1. gaseous CrCl4: ωB97M(2)//PBE0-D3(BJ) triplet → BS singlet spin-state energy ΔE 45.7 kJ/mol
2. gaseous WCl4: r²SCAN-D4//PBE0-D3(BJ) triplet → BS singlet spin-state energy ΔE 35.5 kJ/mol
3. gaseous Ru(Me-amd)2, Me-amd: N,N'-dimethylacetamidinato: r²SCAN-D4//PBE0-D3(BJ) triplet → BS singlet spin-state energy ΔE 25.6 kJ/mol
4. gaseous [MoF5]2: r²SCAN-D4//PBE0-D3(BJ) (remark: a ground state's spin is unsure) triplet → BS singlet spin-state energy ΔE 0.5 kJ/mol
5. gaseous Ni(C5Me5)2: PBE0-D3(BJ) triplet → BS singlet spin-state energy ΔE 37.1 kJ/mol
6. gaseous Fe(PF3)4: PBE0-D3(BJ) triplet → BS singlet spin-state energy ΔE 40.3 kJ/mol
7. gaseous WHF3: ωB97M-V//PBE0-D3(BJ) triplet → BS singlet spin-state energy ΔE 36.5 kJ/mol
8. gaseous CoCp(CO)(thf), thf: tetrahydrofuran: ωB97M-V//PBE0-D3(BJ) (remark: a ground state's spin is unsure) triplet → BS singlet spin-state energy ΔE 31.9 kJ/mol
9. gaseous Ru(OAc)2: r²SCAN-D4//PBE0-D3(BJ) triplet → BS singlet spin-state energy ΔE 33.4 kJ/mol
10. gaseous [V(OH)4]2: r²SCAN-D4//PBE0-D3(BJ) (remark: a ground state's spin is unsure) triplet → BS singlet spin-state energy ΔE 0.3 kJ/mol
11. gaseous VF3: ωB97M-V//PBE0-D3(BJ) triplet → BS singlet spin-state energy ΔE 32.1 kJ/mol
12. gaseous MoH4: ωB97M-V//PBE0-D3(BJ) triplet → BS singlet spin-state energy ΔE 41.2 kJ/mol